PBE predicts that ordered Pb2ZnSe0.5Te2.5 (#6) (-2.4% isotropic strain within the (010) plane) (remark: doubtful) has a harmonic mean of the directional hole effective masses of 0.291 mₑ.
PBE+D3(BJ) predicts that ordered AlSe0.75S0.25 (#156) has a harmonic mean of the directional hole effective masses of 0.466 mₑ, a Voigt–Reuss–Hill shear modulus of 18.70 GPa, an isotropic Young's modulus in the Voigt–Reuss–Hill (VRH) scheme of 46.84 GPa, a C11 of 96.87 GPa and a C12 of 25.85 GPa.
r2SCAN gives ordered GaP0.2As0.8 (#160) (+0.5% isotropic strain within the (0001) plane) a harmonic mean of the directional hole effective masses of 0.138 mₑ, an E_strain of 0.566 meV/atom and a mean in-plane stress (negative in compression) of 0.861 GPa.
PBE+D3(BJ) predicts that ordered ZnS0.1Se0.8Te0.1 (#8) (-3% (001) biaxial strain, out-of-plane dimension fixed) (remark: doubtful) has a harmonic mean of the directional hole effective masses of 0.335 mₑ.
LDA gives ordered Na0.5Li0.5MgF3 (#38) (pressure: 2.5 GPa) a harmonic mean of the directional hole effective masses of 2.137 mₑ.
PBEsol gives Al2YLaO6 (#121) (-3% isotropic strain within the (001) plane) (remark: doubtful) a harmonic mean of the directional hole effective masses of 0.918 mₑ.
PBEsol gives NiO (#166) ([0001] axis strained uniaxially by -1.2%) a harmonic mean of the directional hole effective masses of 0.852 mₑ, a maximum local spin moment of 1.263 Bohr magnetons, an E_strain of 0.609 meV/atom and a uniaxial stress σ (positive in tension) of -1.765 GPa. Measurements on unstrained NiO (rhombohedral, R-3m) find an ordered moment of 2 μB (for Ni, neutron diffraction). Measurements on unstrained NiO (rocksalt, Fm-3m) find a hole mass of 6 m_e.
PBE predicts that LaZnPO (P4/nmm) (-1% biaxial strain in the (100) plane) has a harmonic mean of the directional hole effective masses of 0.410 mₑ, an E_strain of 1.947 meV/atom and a mean in-plane stress (negative in compression) of -1.623 GPa.
GFN1-xTB (tight binding) predicts that AlB5N6 (#155) (-2% isotropic strain within the (0001) plane) has a harmonic mean of the directional hole effective masses of 1.159 mₑ, an E_strain of 24.12 meV/atom and a mean in-plane stress (negative in compression) of -19.59 GPa.
vdW-DF-C09 gives Al2MgSiO6 (#187) (remark: doubtful) a harmonic mean of the directional hole effective masses of 7.518 mₑ.
PBEsol gives Al2Ga2B3As7 (#119) ([100] axis strained uniaxially by -2.4%) a harmonic mean of the directional hole effective masses of 0.198 mₑ, an E_strain of 5.523 meV/atom and a uniaxial stress σ (positive in tension) of -4.028 GPa.
optB88-vdW gives In2GaAlO6 (Cm) (+4.5% shear strain between [100] and [010]) (remark: doubtful) a harmonic mean of the directional hole effective masses of 2.578 mₑ.
LDA predicts that Al3As2Sb (#8) (+2% isotropic strain within the (001) plane) has a harmonic mean of the directional hole effective masses of 0.204 mₑ, an E_strain of 7.015 meV/atom and a mean in-plane stress (negative in compression) of 2.240 GPa.
PBE gives Ba2ZrTiO6 (Fm-3m) (+1% uniaxial strain along [110]) a harmonic mean of the directional hole effective masses of 1.194 mₑ, an E_strain of 1.092 meV/atom and a uniaxial stress σ (positive in tension) of 2.481 GPa.
PBE gives ordered Mg0.125Cd0.375Zn0.5O (#6) (uniaxially strained by +2.25% along [001], zero transverse strain) a harmonic mean of the directional hole effective masses of 0.319 mₑ.
PBEsol gives ordered K0.5Li0.5Ta0.5Nb0.5O3 (#146) (remark: doubtful) a harmonic mean of the directional hole effective masses of 1.923 mₑ.
LDA gives ordered Cd0.6Zn0.4S0.6Se0.4 (#160) (uniaxially strained by -4.5% along [1-100], zero transverse strain) a harmonic mean of the directional hole effective masses of 0.262 mₑ.
GLLB-SC predicts that zinc-blende AlP (#216) has a harmonic mean of the directional hole effective masses of 0.391 mₑ.
PBEsol gives a freestanding sheet of ZrHf2S6 a harmonic mean of the directional hole effective masses of 0.239 mₑ.
PBEsol predicts that Hf2Lu2O7 pyrochlore (remark: doubtful) has a harmonic mean of the directional hole effective masses of 0.755 mₑ.
LDA predicts that ordered ZnS0.6Se0.4 (#8) (uniaxially strained by +3% along [001], zero transverse strain) has a harmonic mean of the directional hole effective masses of 0.268 mₑ.
PBE predicts that LiBiO2 (I41/amd) has a harmonic mean of the directional hole effective masses of 0.169 mₑ.
PBEsol gives MgGa2H8 (P-3m1) a harmonic mean of the directional hole effective masses of 1.234 mₑ.
PBE gives Sn2BiLiO6 (#123) (remark: doubtful) a harmonic mean of the directional hole effective masses of 1.622 mₑ.